Calculated properties

ordered Mg0.75Zn0.25O in No. 166 (under uniaxial strain of +1% in the [0001] direction) was studied in SevenNet-0 (machine-learned potential), where its strain energy Es equals 0.747 meV atom⁻¹ and its tension-positive uniaxial stress equals 2.439 GPa.
ZrSeTe in No. 187 (ε = +2% along [11-20], all other strain components zero) was studied in PBE+D3(BJ), where its strain energy Es equals 2.384 meV atom⁻¹ and its tension-positive uniaxial stress equals 1.586 GPa.
Within DFT (PBEsol), ScIn2GaO6 in No. 146 (under uniaxial strain of -1% in the [1-100] direction) is found to have a strain energy Es of 0.797 meV atom⁻¹ and a tension-positive uniaxial stress of -2.053 GPa.
Within DFT (PBE), ordered Ge0.5Si2Sn0.5C2 in No. 160 (ε_biax = +0.8% in the (0001) plane) (remark: doubtful) is found to have a strain energy Es of 1.810 meV atom⁻¹.
Within MACE-MPA-0+D3(BJ) (machine-learned potential), a two-dimensional crystal of AlNbAs2Br2 (-1.6% in-plane biaxial strain) is found to have a strain energy Es of 1.844 meV atom⁻¹ and a mean in-plane stress (σxx + σyy)/2 (negative in compression) of -0.508 N/m.
K2NiF4-type Ba2ZrS4 (ε_biax = +1% in the (001) plane) was studied in DFT-LDA, where its strain energy Es equals 2.487 meV atom⁻¹ and its mean in-plane stress (negative in compression) equals 1.460 GPa.
Within PET-OMAD-S+D3(BJ) (machine-learned potential), ordered YSc0.5In0.5N2 in No. 139 (ε_biax = +2% in the (110) plane) is found to have a strain energy Es of 11.19 meV atom⁻¹ and a mean in-plane stress (negative in compression) of 6.929 GPa.
BiGaO3 in No. 12 (under uniaxial strain of +0.8% in the [001] direction) was studied in DFT (PBE), where its strain energy Es equals 0.367 meV atom⁻¹ and its tension-positive uniaxial stress equals 1.235 GPa.
MgCd3Zn2O6 in No. 8 (ε_biax = -0.8% in the (001) plane) was studied in DFT (PBE), where its strain energy Es equals 0.866 meV atom⁻¹ and its mean in-plane stress (negative in compression) equals -1.161 GPa.
wurtzite magnesium selenide (ε_biax = +1.5% in the (11-20) plane) was studied in DFT (PBEsol), where its strain energy Es equals 2.190 meV atom⁻¹ and its mean in-plane stress (negative in compression) equals 0.990 GPa.
In4Al2As3Sb3 in P3m1 (-1.6% uniaxial strain along [11-20]) was studied in PET-OMat-S (machine-learned potential), where its strain energy Es equals 1.676 meV atom⁻¹ and its tension-positive uniaxial stress equals -1.067 GPa.
YSc2N3 in No. 139 (ε_biax = -2.25% in the (110) plane) was studied in CHGNet 0.3.0 (machine-learned potential), where its strain energy Es equals 11.66 meV atom⁻¹ and its mean in-plane stress (negative in compression) equals -6.707 GPa.
Within WC, Ba2H3NO6 in P-62m (+2.4% biaxial strain in the (0001) plane) is found to have a strain energy Es of 4.723 meV atom⁻¹ and a mean in-plane stress (negative in compression) of 2.402 GPa.
Sn5Ge3 in P-43m (-2.4% biaxial strain in the (001) plane) was studied in MACE-MPA-0 (machine-learned potential), where its strain energy Es equals 5.000 meV atom⁻¹ and its mean in-plane stress (negative in compression) equals -1.134 GPa.
Within DFT (PBE), ZrMoN2 in R-3m (-1.5% biaxial strain in the (10-10) plane) (remark: doubtful) is found to have a strain energy Es of 6.058 meV atom⁻¹.
tantalum pentoxide in No. 65 (+2.25% (001) biaxial strain, out-of-plane dimension fixed) was studied in DFT (PBE), where its strain energy Es equals 22.56 meV atom⁻¹ and its mean in-plane stress (negative in compression) equals 11.06 GPa.